Computed values

According to harmonic transition-state theory on optB88-vdW//rev-vdW-DF2, decomposition of adsorbed CNCO to adsorbed CN and adsorbed CO on the Ru(101̄5) surface (remark: the same calculation in rev-vdW-DF2 missed its lab check on barriers; no saddle was found on the path) has a log10 of the forward rate constant in s⁻¹ (200 °C) of 13.0, a log10 of the forward rate constant in s⁻¹ (300 °C) of 13.1, a log10 of the forward rate constant in s⁻¹ (400 °C) of 13.1 and a log10 of the backward rate constant in s⁻¹ (300 °C, per site at unit coverages) of -0.2.

At the harmonic transition-state theory on optB88-vdW//rev-vdW-DF2 level, the step in which adsorbed MoO₂(C₂H₅)Br and adsorbed H react to give adsorbed MoO₂Br and adsorbed C₂H₆ on Mo(110) (remark: the same calculation in rev-vdW-DF2 missed its lab check on barriers; the saddle is only one stage's, and another may be higher; DFT didn't follow the whole path) shows a log10 of the forward rate constant in s⁻¹ (200 °C, per site at unit coverages) of -1.5, a log10 of the forward rate constant in s⁻¹ (300 °C, per site at unit coverages) of 1.2, a log10 of the forward rate constant in s⁻¹ (400 °C, per site at unit coverages) of 3.0 and a log10 of the backward rate constant in s⁻¹ (300 °C, per site at unit coverages) of 3.0.